Calculated properties

Calculations on a (110) slab of V₃Rh₂Pt (space group P4/mmm, #123) (film 3.8 angstroms in thickness) with r2SCAN+rVV10+SOC yield a calculated band gap of 0.00 eV.

Calculations on a (010) slab of RbCaBrI₂ (space group P2₁/m, #11) (film 9.2 angstroms in thickness) with HSE yield a calculated band gap of 4.58 eV.

With rev-vdW-DF2, we obtain for a (110) slab of IrRhZnGa (space group F4̄3m, #216) (film 4.2 angstroms in thickness) a calculated band gap of 0.00 eV.

Calculations on a (100) film of Zr2PtSi2Ge (about 8 Å thick (on the ordered crystal's own axes)) with HSE yield a calculated band gap of 0.00 eV.

With r2SCAN+rVV10+SOC, we obtain for a (010) slab of SrTaF₇ (space group P2₁/m, #11) (film 10.8 angstroms in thickness) a calculated band gap of 5.85 eV.

With M05, we obtain for TaGaOCl₄ (space group P1, #1) a calculated band gap of 3.90 eV.

With GGA-PBEsol, we obtain for a (001) slab of Ti₂Ta₂C₃ (space group C2/m, #12) (film 5.2 angstroms in thickness) a calculated band gap of 0.00 eV.

With HSEsol+SOC, we obtain for a (100) slab of Cu₂GeSSe₂ (space group Cmc2₁, #36) (film 5.8 angstroms in thickness) a calculated band gap of 1.83 eV.